Calculated properties

Task: estimate the LDA on r²SCAN+rVV10 geometries result for a shorted capacitor of polar (Pca21) Hf0.5Zr0.5O2 (001) between Ti-ended TiN(111) electrodes (8 cation planes thick, ordered alloy, rock-salt TiN strained to fit the film, abrupt single-domain model, polarization counted from cubic fluorite, with Nb in place of all the outermost cations and 1/2 O added for each outermost cation at its top interface, polarized away from the top interface) (remark: not checked against measurements; the film became distorted at an interface).
Answer: internal electric field along the film normal (positive along the polarization) -6.7 MV/cm

Q: What does LDA on r²SCAN+rVV10 geometries give for a zero-bias MIM junction of FE Hf0.5Zr0.5O2(001) (Pca2_1) with W(110) on both sides (8 cation planes thick, ordered alloy, bcc W strained to fit the film, abrupt single-domain model, polarization counted from cubic fluorite, with 1/2 O removed for each outermost cation at its top interface, polarized away from the top interface) (remark: not checked against measurements)?
A: The internal electric field along the film normal (positive along the polarization) is 2.7 MV/cm.

Q: What does RPBE on r²SCAN+rVV10 geometries give for wurtzite Al0.67Sc0.33N(0001) grown on Pt(111) and capped with Au(111), under short-circuit conditions (8 cation planes thick, ordered alloy with zigzag chains of the rarer cation, fcc Pt and fcc Au strained to fit the film, abrupt single-domain model, polarized away from the top interface) (remark: not checked against measurements)?
A: The internal electric field along the film normal (positive along the polarization) is -0.9 MV/cm.

Task: estimate the LDA on r²SCAN+rVV10 geometries result for a zero-bias MIM junction of FE ZrO2(001) (Pca2_1) with Mo(110) on both sides (8 cation planes thick, bcc Mo strained to fit the film, abrupt single-domain model, polarization counted from cubic fluorite, with 1 O removed for each outermost cation at its top interface, polarized away from the top interface) (remark: not checked against measurements).
Answer: internal electric field along the film normal (positive along the polarization) 1.0 MV/cm